Calculations on tetrakis(dimethylamido)hafnium adsorbed on a full inhibitor layer of methanethiol (bound by MeSH → CH3S* + ½ H2; 6.1 per nm²) on clean (111) surface of copper (surface cell area 1.48 nm²) with optB88-vdW//r2SCAN+rVV10 (remark: not checked against measurements) yield an adsorption energy of the intact molecule, negative when bound of -0.88 eV.
Calculations on H2 adsorbed on a full inhibitor layer of benzenethiol (bound by PhSH + OH* → C6H5S* + H2O; 2.7 per nm²) on amorphous Al2O3 surface with an OH density of 7.2 nm⁻² (surface cell area 1.11 nm²) with HSE06-D3(BJ)//r2SCAN+rVV10 (remark: r2SCAN+rVV10 missed its lab check on layers' densities and losses; includes a surface proton's move; one patch of a glass that a learned potential made; the reference surface relaxed to a lower form; the slab has a lower form) yield an adsorption energy of the intact molecule, negative when bound of -0.04 eV.
Calculations on Ge2H6 adsorbed on Si(100)-(2×1), with one Cl on each dimer atom (1.18 nm² cell) with optB88-vdW//r2SCAN+rVV10 (remark: not checked against measurements) yield an adsorption energy of the intact molecule, negative when bound of -0.34 eV.
Calculations on HfCl4 adsorbed on clean (110) surface of tungsten (surface cell area 1.13 nm²) with rev-vdW-DF2//r2SCAN+rVV10 (remark: this method missed its lab check on desorption) yield an adsorption energy of the intact molecule, negative when bound of -2.74 eV.
Calculations on tetrakis(dimethylamido)molybdenum adsorbed on Cu2O(100) with bridging OH at an areal density of 5.6/nm², standing in for copper's native oxide (surface cell area 1.43 nm²) with rev-vdW-DF2//r2SCAN+rVV10 (remark: not checked against measurements) yield an adsorption energy of the intact molecule, negative when bound of -0.88 eV.
With ωB97M-V//r2SCAN+rVV10, we obtain for SiH4 adsorbed on amorphous SiO2 surface with an OH density of 4.1 nm⁻² (surface cell area 1.45 nm²) (remark: not checked against measurements; one patch of a glass that a learned potential made; the slab has a lower form) an adsorption energy of the intact molecule, negative when bound of -0.37 eV.
Calculations on N,N-dimethylaniline adsorbed on bare TiN(100) (1.16 nm² cell) with rev-vdW-DF2//r2SCAN+rVV10 (remark: not checked against measurements) yield an adsorption energy of the intact molecule, negative when bound of -1.21 eV.
Calculations on aniline adsorbed on H-covered Ru(0001) (1 ML, fcc sites) (surface cell area 1.01 nm²) with r2SCAN+rVV10 (remark: not checked against measurements) yield an adsorption energy of the intact molecule, negative when bound of -0.82 eV.